Calculated properties

SrCuIn₃ (1 0 0) surface (I4mm), 4.5 Å film by DFT (r2SCAN) -> surface energy γ 0.79 J/m²
Ca₂LaZn₂Ga₂ (112̄0) surface (R3̄m), 11.1 Å film by DFT (r2SCAN) (remark: doubtful: the cells may differ in a second way, such as a distortion that only some of them made, so their differences needn't come from the stated change) -> surface energy γ 1.07 J/m²
ordered Cs₀.₂Rb₀.₈I (1 0 0) surface (Immm), 7.8 Å film by optB88-vdW (remark: doubtful: it includes the strain energy of another functional's geometry) -> surface energy γ 0.26 J/m²
La4AuAg2Ga (R-3m), (11-20) surface, 7.9 Å film by DFT (PBEsol) -> surface energy γ 0.89 J/m²
Ag₅Cu₄ (101̄0) surface (P31m), 8.3 Å film by DFT (r2SCAN) -> surface energy γ 1.14 J/m²
Co₃Zn (1 1 0) surface (P4/mmm), 3.6 Å film by DFT (LDA) (remark: doubtful: it includes the strain energy of another functional's geometry) -> surface energy γ 2.56 J/m²
TaNbMnB₄ (0 1 0) surface (Imm2), 6.4 Å film by MACE-MPA-0 (machine-learned potential) -> surface energy γ 2.79 J/m²
Pt₂Pd (1 1 0) surface (I4/mmm), 5.9 Å film by DFT (r2SCAN) -> surface energy γ 1.98 J/m²
BaAl₂Te₄ (1 0 1) surface (P4/nbm), 5.2 Å film by N12 (remark: doubtful: it includes the strain energy of another functional's geometry) -> surface energy γ 0.14 J/m²
ordered Hg₀.₄Zn₀.₆S (1 0 0) surface (Imm2), 7.8 Å film by GAM (remark: doubtful: it includes the strain energy of another functional's geometry) -> surface energy γ 0.26 J/m²
Sc₆MnGa₅ (0 0 1) surface (Immm), 13.9 Å film by DFT (r2SCAN) -> surface energy γ 1.31 J/m²
Y₄ScAg₅ (1 1 0) surface (P4/mmm), 7.4 Å film by DFT (r2SCAN) -> surface energy γ 1.11 J/m²
CdHg₂Te₃ (0 1 0) surface (Cc), 20.7 Å film by MACE-MPA-0 (machine-learned potential) -> surface energy γ 0.13 J/m²
L21 Ni₂MnIn (1 1 0) surface, 6.3 Å film by DFT (PBEsol) -> surface energy γ 1.60 J/m²
YGa3Al2 (P-3m1), (10-10) surface, 15.7 Å film by hybrid DFT (HSE06) (remark: doubtful: it includes the strain energy of another functional's geometry) -> surface energy γ 1.03 J/m²
Pb₃SnSe₄ (1 1 0) surface (P4/mmm), 9.1 Å film by hybrid DFT (HSE06) (remark: doubtful) -> surface energy γ 0.18 J/m²
β-Cr2N (P-31m), (10-10) surface, 12.3 Å film by MACE-MPA-0 (machine-learned potential) -> surface energy γ 2.58 J/m²
ordered Zr₀.₅Ti₀.₅O₂ (0 0 1) surface (C2/m), 21.7 Å film by DFT (r2SCAN) -> surface energy γ 1.40 J/m²
Sc₅Al₃ (1 0 0) surface (I4/mmm), 4.3 Å film by hybrid DFT (HSE06) (remark: doubtful: it includes the strain energy of another functional's geometry) -> surface energy γ 1.18 J/m²
Hf₃CoGe₂ (1 0 0) surface (Pnma), 15.8 Å film by r2SCAN+rVV10 -> surface energy γ 2.08 J/m²
Sc4ZrRu5 (P4/mmm), (110) surface, 9.0 Å film by DFT (r2SCAN) -> surface energy γ 2.14 J/m²
Bi₂SbTe (112̄0) surface (R3̄m), 11.5 Å film by DFT (LDA) -> surface energy γ 0.40 J/m²
Y₃Rh₂Ag (1 0 1) surface (P4/mmm), 9.7 Å film by MACE-MPA-0 (machine-learned potential) -> surface energy γ 1.32 J/m²
Y4CuZn2Ga (R-3m), (11-20) surface, 4.9 Å film by DFT (LDA) (remark: doubtful: it includes the strain energy of another functional's geometry) -> surface energy γ 1.27 J/m²